compound  space group  system  functional  remark  result
MoWTa  Cmmm, no. 65  -  PET-MAD-S 1.6 (machine-learned potential)  -  formation energy -0.1 eV/atom
AlIn₂SbAs₂  P3m1, no. 156  (112̄0) slab, film 6.6 angstroms in thickness  MACE-MPA-0 (machine-learned potential)  -  surface energy γ 0.4 J m-2
PdPtSi  P6̄2m, no. 189  (101̄0) slab, film 11.2 angstroms in thickness  DFT-PBE  -  surface energy γ 1.5 J m-2
ordered Sn₀.₂₅Ge₀.₃₇₅Si₀.₃₇₅  P3m1, no. 156  manganese incorporated on the silicon sublattice (site 3 of 3), 1 of 12 replaced  rSCAN  doubtful: it includes the strain energy of another functional's geometry  ΔE_sub 1.0 eV
SnSTe  P3m1, no. 156  gallium incorporated on the tin sublattice (site 2 of 4), Ga doping level: 8.33%  PBE+D3(BJ)  -  near-Fermi-level density of states (DOS, window half-width ≈ 0.4 eV) 0.340 states/eV per atom
ordered W₀.₅Mo₀.₅  Cmmm, no. 65  (100) slab, film 11.0 angstroms in thickness  DFT-PBEsol  -  E_vac − EF 4.1 eV
InAlN2  P3m1  (11-20) surface, 5.0 Å film  DFT-PBEsol  -  mean nearest-neighbour (NN) spacing 1.904 Å; slab thickness between the outermost nuclei 3.592 Å; shortest nearest-neighbor distance 1.809 Å
Pb₂MgSSe₂  P3̄m1, no. 164  neutral antisite lead on the magnesium sublattice, 24-atom host supercell  HSE06@PBE  -  calculated largest eigenvalue gap in the neighborhood of the Fermi level 0.575 eV; calculated electronic gap between occupied and empty levels 0.575 eV
SnSSe  P3m1, no. 156  two-dimensional structure, layer number N = 1  DFT (LDA)  -  energy of cleavage 0.2 J m-2
ordered CoGa₀.₅Al₀.₅  P4/mmm, no. 123  (110) slab, film 8.0 angstroms in thickness  revPBE  -  E_vac − EF 4.7 eV
Cr₂WSi₆  C222, no. 21  (001) slab, film 19.2 angstroms in thickness  PET-OMat-S (machine-learned potential)  -  surface energy γ 1.6 J m-2
stannite SnCdCu₂S₄  -  -  DFT-PBE  -  volume 22 Å3/atom
Hf4AgZnAl2Ga4  P-1  -  PET-OMAD-S (machine-learned potential)  -  formation energy -0.4 eV/atom
ordered CdS₀.₇₅Se₀.₂₅  P3m1, no. 156  gold incorporated on the cadmium sublattice (site 4 of 4), Au doping level: 25%  DFT-PBEsol  doubtful  unit cell dimension c 13.50 Å; average distance from the dopant site to its 4 nearest neighbors 2.465 Å; relative change in volume per atom -2.998 %
Mo₂WC₃  P6̄m2, no. 187  (112̄0) slab, film 5.8 angstroms in thickness  MACE-MPA-0 (machine-learned potential)  -  surface energy γ 3.4 J m-2
delafossite PdCoO2  R-3m  (11-20) surface, 8.4 Å film  MACE-MPA-0 (machine-learned potential)  -  surface energy γ 0.9 J m-2